dissociative electron capture by gaseous C2F5CN to form the C2F5⁻ anion and neutral CN, parent molecule: pentafluoropropionitrile | B2GP-PLYP-D3(BJ)//ωB97X-D3(BJ) (remark: not checked against measurements) | thermochemical threshold Eth(0 K): 3.03 eV
amorphous Ga2O3, O atom (bonded to 4 Ga; 2.85 Å from the defect) at an O vacancy (charge 0; the missing O was bonded to 3 Ga; nearest metals Ga at 1.5 Å, Ga at 1.7 Å, Ga at 2.0 Å, Ga at 2.8 Å and Ga at 3.1 Å) | r2SCAN (remark: not checked against measurements; a learned potential made the glass; with the core hole its sign may differ) | O 1s binding energy shift without final-state effects, relative to the O average in the defect-free film: 0.13 eV | initial-state O 1s core-level binding energy shift relative to the same atom in the defect-free structure: 0.10 eV
bulk AlF3 in R-3c, etch reaction AlF3(s) + 2 CH3SH(g) → AlF(SCH3)2(g) + 2 HF(g) | rev-vdW-DF2//r2SCAN+rVV10 (remark: only r2SCAN+rVV10 has a lab check's verdict) | overall reaction energy per removed atom: 4.29 eV
amorphous SiO2 surface bearing 4.1 OH groups per nm², reaction O-H* + SiMe2(tBu)(NMe2) → O-SiMe2(tBu)* + HNMe2 (SiMe2(tBu)(NMe2) = (tert-butyl)(dimethylamino)dimethylsilane), surface cell area 1.45 nm² | r2SCAN+rVV10 (remark: not checked against measurements; one patch of a glass that a learned potential made; the slab has a lower form) | reaction energy with the products still adsorbed, referenced to the separated reactants: -1.51 eV | reaction energy from the separated reactants to the separated products: -1.12 eV | product desorption energy: 0.40 eV